Task: estimate the r²SCAN+rVV10 result for rhombohedral Si2C3 (R3m) (at a pressure of 2 GPa).
Answer: theoretical band gap 0.00 eV

Task: estimate the HSE06 result for hexagonal PbY2C (P63/mmc) (in the Y2SnC lattice).
Answer: theoretical band gap 0.00 eV

Task: estimate the PBEsol result for monoclinic Al5Zn2Ti (C2/m) (under biaxial strain of +2% in the (010) plane).
Answer: theoretical band gap 0.00 eV

Q: What does WC give for tetragonal ZrSc2SrO6 (P4/mmm)?
A: The theoretical band gap is 1.39 eV.

Q: What does r2SCAN give for tetragonal PdSc5Si4 (P4/mmm)?
A: The theoretical band gap is 0.00 eV.

Q: What does HSE06+D3 give for trigonal SiSe2 (P-3m1) (uniaxial strain ∥ [11-20]: -3%)?
A: The theoretical band gap is 0.79 eV.
In experiments on unstrained SiSe2 (phase not stated), the band gap is 2.4 eV.

Task: estimate the r2SCAN result for C15 TaV2 (Fd-3m).
Answer: theoretical band gap 0.00 eV
Experiment gives it a band gap of 0 eV (C-15, a metal, no gap).

Q: What does r2SCAN give for orthorhombic Ni4Pt4Mn3 (Immm) (remark: not the ground state)?
A: The theoretical band gap is 0.00 eV.

Task: estimate the rMGGAC result for hexagonal ordered Si0.5Sn0.5 (P63mc).
Answer: theoretical band gap 1.10 eV

Task: estimate the HSE06 result for triclinic ordered Cs2Tl2Te2Se0.5S0.5 (P-1) (ε_biax = -2.25% in the (001) plane, all other strains zero).
Answer: theoretical band gap 0.00 eV

Task: estimate the r2SCAN result for rhombohedral BiInS2 (R-3m) (under biaxial strain of +0.8% in the (0001) plane).
Answer: theoretical band gap 0.00 eV

Task: estimate the GW (G0W0 from r²SCAN) result for CuFeBr2I2 (P1) (+1% biaxial strain in the (001) plane).
Answer: theoretical band gap 1.96 eV

Q: What does HSE06 give for tetragonal Ru2Si3?
A: The theoretical band gap is 0.89 eV.
In experiments on it, the band gap is 0.44 eV (tetragonal (high-temperature), high-temperature phase, from resistivity, resistivity vs temperature).

Task: estimate the HSE06 result for tetragonal Al2InZr (P4/mmm).
Answer: theoretical band gap 0.00 eV

Q: What does HSE06 give for trigonal Pt2ZrLaGe2 (P-3m1)?
A: The theoretical band gap is 0.00 eV.

Q: What does LDA give for orthorhombic PtPdRhZr (Pmmm)?
A: The theoretical band gap is 0.00 eV.

Q: What does HSE06 give for tetragonal AuNaRb2H6 (I4/mmm)?
A: The theoretical band gap is 2.82 eV.

Task: estimate the HSE06+D3 result for tetragonal CHN (I4mm).
Answer: theoretical band gap 8.32 eV

Task: estimate the HSE06+D3 result for GeCl3F3Si (C2/m).
Answer: theoretical band gap 6.41 eV

Task: estimate the EV93 result for orthorhombic Sn2NiCo4Au (Amm2).
Answer: theoretical band gap 0.00 eV

Task: estimate the HSE06 result for cubic Ag15P4S16Cl3 (I-43d).
Answer: theoretical band gap 2.50 eV

Task: estimate the M06-SX result for trigonal SnCd3Pb2S6 (P3m1).
Answer: theoretical band gap 1.01 eV

Q: What does HSE06 give for tetragonal LiBSe2 (I-42d)?
A: The theoretical band gap is 2.84 eV.

Q: What does PBEsol give for orthorhombic ordered PbGe0.75Sn0.25 (Cmm2) (under biaxial strain of +2% in the (100) plane)?
A: The theoretical band gap is 0.00 eV.

Q: What does LDA give for BaAgPb6 (P4/mmm) (on the lattice of BaAgIn6)?
A: The theoretical band gap is 0.00 eV.

Task: estimate the HSEsol result for trigonal HgCd2Se2Te (P3m1).
Answer: theoretical band gap 0.29 eV

Q: What does HSE06+D3(BJ) give for trigonal WTa2S4Te2 (P3m1)?
A: The theoretical band gap is 0.00 eV.

Q: What does LDA give for CoPtPdSi3 (P4mm) (at 20 GPa)?
A: The theoretical band gap is 0.00 eV.

Q: What does HSE03 give for Mn6NiBi2 (P-62m) (-2% biaxial strain in the (10-10) plane)?
A: The theoretical band gap is 0.00 eV.

Task: estimate the HSE06 result for monoclinic CeK3As2S8 (P21/c).
Answer: theoretical band gap 2.53 eV

Task: estimate the HSE06+D3(BJ) result for HfTiVTe6 (P3m1) (+1.6% biaxial strain in the (0001) plane).
Answer: theoretical band gap 0.00 eV

Q: What does HSE06 give for trigonal Cd6Sr2RaAs6 (P-31m)?
A: The theoretical band gap is 0.78 eV.